At the r2SCAN level, tetragonal (P42/nmc) Hf<sub>0.5</sub>Zr<sub>0.5</sub>O<sub>2</sub> co-doped with 9.38 at.% Al and 9.38 at.% P (cation basis) (no applied stress, one SQS realization with cell contents Hf<sub>13</sub>Zr<sub>13</sub>Al<sub>3</sub>P<sub>3</sub>O<sub>64</sub>) (remark: not checked against measurements; the tetragonal cell is distorted, and is tetragonal only on average) shows a direction-averaged optical permittivity of 4.55.
According to r2SCAN, tetragonal (P42/nmc) Hf<sub>0.5</sub>Zr<sub>0.5</sub>O<sub>2</sub> co-doped with 3.12 at.% In and 3.12 at.% Ta (cation basis) (no applied stress, one SQS realization with cell contents Hf<sub>15</sub>Zr<sub>15</sub>InTaO<sub>64</sub>) (remark: not checked against measurements; the cell is held, and may deform if free) has a direction-averaged optical permittivity of 4.91.
At the LDA level, HfO<sub>2</sub>:Al (monoclinic P21/c, 12.5 cat.% Al, compensating V_O at 3.12% of O sites, dopants sequentially filling adjacent cation planes ⊥ polar-phase c axis) (Hf<sub>28</sub>Al<sub>4</sub>O<sub>62</sub> supercell, cell shape and volume relaxed to zero stress) (remark: not checked against measurements) shows a direction-averaged optical permittivity of 4.73.
According to r2SCAN, tetragonal (P42/nmc) Hf0.5Zr0.5O2 with Ti on 6.25% of the cation sites (clamped to the polar phase's (111) plane at 0% biaxial strain, in its own lowest orientation, one quasi-random Hf15Zr15Ti2O64 cell) (remark: not checked against measurements; the tetragonal cell is distorted, and is tetragonal only on average) has a direction-averaged optical permittivity of 4.93.